First-principles data

| Compound | Symmetry | Case | Method | Remark | Result |
|---|---|---|---|---|---|
| low quartz (SiO₂) | - | V_Si center, net spin moment: 0 μB for charge 0, 1 μB for charge -1, metastable defect configuration for charge -1 | HISS | a lower electronic state was found; one charge is never the lowest (negative U); such values missed their lab check | vertical photoionization energy for electron emission from charge state -1 8.15 eV; vertical emission energy for radiative hole capture at charge state -1 0.83 eV |
| monoclinic HfO2 | P21/c | Co on Hf's site, net spin 2 μB at charge +1 and 3 μB at charge 0, in a metastable form at charge 0 | r²SCAN | the same atoms are lower as another defect; the spin is unsure; a lower electronic state was found; the host also self-traps holes; such energies were too low in their lab check | vertical excitation energy from the VBM to the defect level, initial charge state +1 1.51 eV |
| CuAu-I ordered In₀.₅Ga₀.₅As | - | Ir_Ga center, overall spin moment 1 μB when the defect charge is +1, 2 μB when it is 0 | r²SCAN | the spin is unsure; one charge would lose its carrier to a band; such energies were too low in their lab check | vertical photoionization energy for electron emission from charge state 0 0.10 eV; vertical emission energy for radiative hole capture at charge state 0 0.20 eV |
| InGaZnO₄ | P2/m | V_O center, cation-ordered structure, O site coordinated by 3 In + 1 Zn, average distance 2.12 Å, total magnetic moment 1 μB for q = +1 and 0 μB for q = 0, metastable configuration for q = 0 | HSE | one charge is never the lowest (negative U); such energies were too low in their lab check | vertical photoionization energy for electron emission from charge state 0 1.78 eV; vertical emission energy for radiative hole capture at charge state 0 1.24 eV |
| α-Al2O3 | R-3c | Hf on Al's site, net spin 0 μB at charge -1 and 1 μB at charge -2 | DD-r2SCAN | such values missed their lab check | vertical photoionization energy for electron emission from charge state -2 2.59 eV; vertical emission energy for radiative hole capture at charge state -2 7.56 eV |
| beta-Si₃N₄ | P6₃/m | Ir_Si center, overall spin moment 1 μB when the defect charge is -4, 0 μB when it is -5 | HISS | an unsure charge correction; such values missed their lab check | vertical photoionization energy for electron emission from charge state -5 1.28 eV; vertical emission energy for radiative hole capture at charge state -5 5.35 eV |
| zinc blende Si₀.₅Ge₀.₅ | - | Rh_Si center, ordered compound, not a random alloy, M_tot(q = 0) = 1 μB, M_tot(q = -1) = 0 μB | r²SCAN | the same atoms are lower as another defect; such energies were too low in their lab check | vertical photoionization energy for electron emission from charge state -1 0.28 eV; vertical emission energy for radiative hole capture at charge state -1 0.49 eV |
| Si2N2O | Cmc21 | vacancy of Si, net spin 0 μB at charge -2 and 1 μB at charge -3, in a metastable form at charge -3 | DD-r2SCAN | a lower electronic state was found; such values missed their lab check | vertical photoionization energy for electron emission from charge state -3 6.29 eV; vertical emission energy for radiative hole capture at charge state -3 1.76 eV |
| wurtzite GaN | - | Sb_Ga center, overall spin moment 0 μB when the defect charge is +2, 1 μB when it is +1 | r²SCAN | such energies were too low in their lab check | vertical photoionization energy for electron emission from charge state +1 1.15 eV; vertical emission energy for radiative hole capture at charge state +1 1.22 eV |
| monoclinic ZrO₂ | P2₁/c | Si_Zr center, net spin moment: 1 μB for charge +1, 0 μB for charge 0, metastable defect configuration for charge +1 | r²SCAN | the host also self-traps holes; such energies were too low in their lab check | vertical excitation energy from the VBM to the defect level, initial charge state +1 1.33 eV |
| wurtzite AlN | P6₃mc | N_Al center, overall spin moment 1 μB when the defect charge is -1, 2 μB when it is -2 | DD-r2SCAN | such values missed their lab check | vertical photoionization energy for electron emission from charge state -2 4.33 eV; vertical emission energy for radiative hole capture at charge state -2 2.32 eV |
| beta-Ga₂O₃ | C2/m | V_O center, at the O site with 4 Ga neighbors (average distance 2.01 Å), spin moment 0 μB in the +2 charge state and 1 μB in the +1 charge state, with the +1 charge state in a metastable structure | r²SCAN | one charge is never the lowest (negative U); such energies were too low in their lab check | vertical photoionization energy for electron emission from charge state +1 0.97 eV |
| diamond cubic Si | Fd3̄m | Geᵢ center, net spin moment: 1 μB for charge +1, 0 μB for charge 0, metastable defect configuration for charge 0 | DD-r2SCAN | one charge is never the lowest (negative U); such values missed their lab check | vertical photoionization energy for electron emission from charge state 0 0.86 eV; vertical emission energy for radiative hole capture at charge state 0 0.29 eV |
| hexagonal La₂O₃ | - | Mn_La center, overall spin moment 4 μB when the defect charge is 0, 5 μB when it is -1 | r²SCAN | such energies were too low in their lab check | vertical photoionization energy for electron emission from charge state -1 3.89 eV |
| hafnon (HfSiO₄) | - | Hᵢ center, overall spin moment 0 μB when the defect charge is +1, 1 μB when it is 0 | HSE | one charge is never the lowest (negative U); such energies were too low in their lab check | vertical photoionization energy for electron emission from charge state 0 5.79 eV; vertical emission energy for radiative hole capture at charge state 0 1.45 eV |
| bixbyite In2O3 | Ia-3 | vanadium (V, which isn't a vacancy) on In's site, on the In site with 6 O neighbours at a mean 2.19 Å, net spin 1 μB at charge +1 and 2 μB at charge 0 | HISS | such values missed their lab check | vertical photoionization energy for electron emission from charge state 0 2.37 eV |
| wurtzite ZnO | P63mc | Pd on Zn's site, net spin 2 μB at charge 0 and 1 μB at charge -1 | HISS | such values missed their lab check | vertical photoionization energy for electron emission from charge state -1 1.70 eV; vertical emission energy for radiative hole capture at charge state -1 1.76 eV |
| ordered Hf₀.₅Zr₀.₅O₂ | Pc | W_Hf center, overall spin moment 2 μB when the defect charge is -2, 1 μB when it is -3 | HSE | one charge is never the lowest (negative U); such energies were too low in their lab check | vertical photoionization energy for electron emission from charge state -3 1.87 eV |
| diamond-cubic Ge | - | Cᵢ center, overall spin moment 0 μB when the defect charge is 0, 1 μB when it is -1 | DD-r2SCAN | the spin is unsure; a lower electronic state was found; such values missed their lab check | vertical excitation energy from the VBM to the defect level, initial charge state 0 0.70 eV |